Crystal, Space group, Case, Theory, Result
chalcopyrite ZnSiP2, I-42d, (102) surface, r²SCAN+rVV10, γ_surf 1.16 J/m²
MoO₃, P31c, "ion: H, by: interstitial, directions: 3", "a search for hops corrected in HSE06 (with a learned potential, which alone relaxed some or all structures)", HSE06-calculated migration energy Em for 3D diffusion of H_i 0.78 eV
Cd₃₁CmAsTe₂₄S₇, Cm, -, HSE06 hybrid DFT, theoretical electronic band gap 1.46 eV
Ga₆GeRb, R3̄m, -, "a learned potential, on slabs that it relaxed and DFT didn't", "average surface energy of the equilibrium crystal shape from slabs relaxed with a machine-learned potential rather than DFT 0.43 J/m²; percentage area of the dominant form in the equilibrium habit, from slabs optimised with a machine-learned interatomic potential and not DFT 35 %; flatness of the Wulff construction from slabs optimized with a machine-learned interatomic potential and not with DFT 1.59; Wulff shape elongation (MLIP-relaxed slabs, no DFT relaxation) 1; Wulff particle sphericity Ψ (surface slabs relaxed by a machine-learning force field, not DFT) 0.89"
BiOTi₂, I4/mmm, -, r2SCAN meta-GGA, elongation of the equilibrium crystal habit 1; fractional area of the dominant set of symmetry-equivalent faces on the Wulff polyhedron 72 %
Fe₂Ir₃, R3̄m, -, r2SCAN meta-GGA, density 16.92 g/cm³; energy above the convex hull of competing phases 88 meV/atom; E_coh 6.22 eV atom⁻¹; DOS at the Fermi level 0.88 per eV per atom
Hg2In8SnSe3S13, Cm, -, HSE06 hybrid DFT, theoretical electronic band gap 1.11 eV
SiPN3, Cc, -, QSGW with the vertex, fundamental gap from vertex-corrected quasiparticle self-consistent GW 7.06 eV; lowest direct QP bandgap (QSGW incl. vertex correction) 7.14 eV